First-principles data

Formula	Space group	Case	Method	Remark	Result
2H-TaSe2	P63/mmc	Ga substituting for Ta, 1 in 8	MACE-MPA-0 (machine-learned potential)	doubtful: it includes the strain energy of another functional's geometry	substitution energy E_sub 2.6 eV
Co3Si	I4/mmm	-	PBEsol+DMFT	-	maximum PM-phase persistent d-shell moment 0.510 μB; largest instantaneous d-shell magnetic moment 1.487 μB
GeSi₇C₇Sn	Cm	-	SG4	-	density of electronic states g(E) within roughly 0.4 eV on either side of the Fermi level 0.077 states/eV per atom
VCo₃Ga₂(110) slab	P4/mmm	3.8 Å thin film	DFT (PBEsol)	-	E_surf 2.1 J m-2